We ran HSE06 on CsZnPdF5 (Imma) and found that its computed energy band gap is 2.9 eV.
When BaCeAcN₃ (P2₁/m, No. 11) is calculated with r2SCAN, the E(VB) − E(VB−1) is 0.22 eV.
We ran r2SCAN on PdPtAu (C2/m, No. 12) and found that its Im ε_inter at ħω = 3 eV is 10 and its Im ε_inter at ħω = 5 eV is 4.9.
We ran r2SCAN on La₂AgAu₄Zn₃ (P-4m2, No. 115) and found that its ħω_p is 4.73 eV, its Fermi-surface rms average of v_F is 5.59 ×10⁵ m/s, its ρ_0 × λ is 13.3 ×10⁻¹⁶ Ω m², its ω_p,min is 4.02 eV, its Drude plasma energy (maximum over directions) is 5.05 eV and its ρλ product along the best axis is 11.5 ×10⁻¹⁶ Ω m².
We ran r2SCAN on Ta₂Ni₃Ru₃ (Pmmm, No. 47) and found that its magnetic moment is 0.1 Bohr magnetons per atom.
We ran r2SCAN on NaCuPO4 (P212121) and found that its conduction-band effective mass is 27.00 mₑ.
When ScIrCuIn (F-43m, No. 216) is calculated with r2SCAN, the DOS(E_F) is 0.56 per eV per atom.
When VMo₅Cr₄ (P4/mmm, No. 123) is calculated with r2SCAN (remark: metallic, and in good metals electrons carry most of the heat), the ratio of bulk modulus to shear modulus is 2.17, the longitudinal acoustic velocity is 6.51 km/s, the v_t is 3.48 km/s, the average elastic wave velocity v_m is 3.89 km/s, the Debye temperature T_D is 483 K and the lower limit of lattice thermal conductivity is 1.3 W/(m·K).
When NdSb₂ (Cmce, No. 64) is calculated with r²SCAN+rVV10, the B_0 is 63 GPa.
We ran r2SCAN on PdPt₂Ag₆ (C2/m, No. 12) and found that its Im ε_inter at ħω = 0.5 eV is 55, its Im ε_inter at ħω = 0.75 eV is 30, its Im ε_inter at ħω = 1 eV is 24, its Im ε_inter at ħω = 1.25 eV is 21, its Im ε_inter at ħω = 1.5 eV is 16 and its Im ε_inter at ħω = 2 eV is 16.
When K4SiO4 (P21/c) is calculated with r2SCAN, the hole mass along the b-axis is 8.0 mₑ.
When Tl2Ni2NpS4 (C2/m) is calculated with r2SCAN, the hull distance is 34 meV/atom, the cohesive energy of the solid is 4.21 eV atom⁻¹, the crystallographic density D_x is 7.38 g cm⁻³ and the E_form (SOC) is -0.874 eV atom⁻¹.